Within PET-OMat-S (machine-learned potential), In$_{3}$V$_{2}$As$_{3}$ (space group R32, no. 155) is found to have a cell volume per atom of 20.3 Å³/atom.